First-principles data

According to HSE06, a Br_O center in baddeleyite-type hafnia (3-coordinate O site, mean O–Hf bond length 2.08 Å, spin-only moments 0 μB (charge +1) and 1 μB (charge 0)) (remark: such values missed their lab check) has a Franck–Condon shift d_FC in charge state +1, from the geometry of charge state 0 of 0.94 eV, a Huang–Rhys factor on the q = +1 potential energy surface, starting from the q = 0 structure of 24, an effective phonon energy ħΩ in charge state +1, along the +1/0 configuration coordinate of 32 meV and an effective phonon energy ħΩ in charge state 0, along the +1/0 configuration coordinate of 29 meV.
At the HISS level, the As_Si–C_Si center in silicon (total magnetic moment 0 μB for q = +1 and 1 μB for q = 0) (remark: the pair isn't bound at some charges; such values missed their lab check) shows a Franck–Condon shift d_FC in charge state +1, from the geometry of charge state 0 of 0.83 eV, a Huang–Rhys factor on the q = +1 potential energy surface, starting from the q = 0 structure of 22, an effective phonon energy ħΩ in charge state +1, along the +1/0 configuration coordinate of 38 meV and an effective phonon energy ħΩ in charge state 0, along the +1/0 configuration coordinate of 23 meV.